Calculated properties

We ran r2SCAN+rVV10 on the reaction O-SiMe3* + O → O-SiMe2(CH2)* + OH (hydrogen abstraction by a radical; following O-H* + SiMe3(NMe2) → O-SiMe3* + HNMe2; the grafted Si is bonded to one O of the surface) on α-cristobalite SiO2(101) with 4.9 single silanols per nm² (1.63 nm² cell) (remark: not checked against measurements) and found that its energy of adsorption before reaction, with negative values for bound states is -0.04 eV, its energy of the separated products relative to the separated reactants is -0.19 eV, its reaction energy at the most stable site found, from separated reactants to separated products is -0.26 eV, its reaction energy to the adsorbed product state, referenced to the separated reactants, before desorption is -0.37 eV and its desorption energy of the gaseous product is 0.17 eV.
When the reaction SiCl4(g) + H* → SiCl3* + HCl(g) (exchange with a surface group; the two bonds swap partners) at a surface Si atom on H:Si(111) surface (simulation box cross-sectional area: 1.15 nm2) is calculated with HSE06-D3(BJ)//r2SCAN+rVV10 with a CCSD(T) cluster correction (remark: not checked against measurements), the energy change on reactant adsorption (adsorbed minus separated) is -0.39 eV, the reaction energy with reactants and products at infinite separation is 0.38 eV, the ΔE_rxn from separated reactants to products still adsorbed on the surface is 0.19 eV and the desorption energy of the gas-phase product is 0.20 eV.